compound; case; method; remark; mean Br-Zr ICOHP (added Br bonded to 1 Zr) [eV]; mean Br-Zr bond order ICOBI (added Br bonded to 1 Zr)
HBr-dosed m-ZrO2(-111), initially clean, at an uptake of 5.3 HBr nm⁻²; simulation cell with a 1.33 nm² cross-section parallel to the surface; r2SCAN+rVV10; "a rebuilt layer, which a real surface needn't reach; from a provisional projection"; -3.13; 0.58